Computed values

Formula	Space group	Theory	Absorptive part of the interband relative permittivity at 0.5 eV	Absorptive part of the interband relative permittivity at 0.75 eV	Absorptive part of the interband relative permittivity at 1 eV	Absorptive part of the interband relative permittivity at 1.25 eV	Absorptive part of the interband relative permittivity at 1.5 eV	Absorptive part of the interband relative permittivity at 2 eV
Sr₂Pd₃AgZn₄	P-4m2	r²SCAN	83	51	43	25	22	11
Sr₂Pd₅P₂	P4/mmm	r²SCAN	53	39	33	24	22	17